Computed values

We ran AM05 on the calcium lanthanum oxide CaLa2O4 [Fd-3m] and found that its volume is 18 Å³ per atom.